Calculated properties

Q: What does PBEsol give for a Ge-on-P substitution (Ge_{P}) (next to 2 Cd and 2 Ta) in Cd2GaP4Ta (Pmm2) (1 in 16)?
A: The substitution energy E_sub is 1.6 eV.